Calculated properties

Calculations on a sheet of MoVSe2Te2 (Pm) (1 layer) with LDA yield a calculated energy gap of 0.00 eV.
With GAM, we obtain for monoclinic Mg₅CdSe₆ (C2/m) (remark: doubtful: it includes the strain energy of another functional's geometry) an enthalpy of mixing ΔH_mix from the P3121 end members CdSe and MgSe of 26.82 meV/atom.
Calculations on a Sb-on-Mo substitution (Sb_Mo) (site 3 of 4) in hexagonal TiMo₇N₈ (P-6m2) (14.3% Sb substitution) with HSEsol yield a DOS within ~0.4 eV of EF of 0.254 states/eV per atom.
With GGA-PBEsol, we obtain for ZrTi2N3 (P-62c) a net magnetization of 0.18 μB/atom.